Calculated properties

Calculations on one Kr atom in glassy GeSe2 (at the migration bottleneck of one glass model, centred 2.55 Å from the nearest atom before gas insertion, tightest contact 3.06 Å from guest Kr to host Se) with r2SCAN+rVV10 (remark: not checked against measurements; a learned potential made the glass) yield a barrier to permeation (highest point of the easiest path through the glass, relative to the free gas) of 0.96 eV, a barrier to diffusion (highest point of the easiest path through the glass, relative to the lowest site) of 1.20 eV and a zero-point correction to the barrier to permeation of 0.01 eV.
With r2SCAN on r2SCAN+rVV10 geometries, we obtain for one H2O molecule in glassy GeSe (remark: not checked against measurements; a learned potential made the glass; in some cells a lower path may be missing, or what the saddle joins is unconfirmed, or the barrier is only a lower bound for its path) a barrier to permeation (highest point of the easiest path through the glass, relative to the free gas, median over 5 cells) of 0.81 eV and a barrier to diffusion (highest point of the easiest path through the glass, relative to the lowest site, median over 5 cells) of 1.09 eV.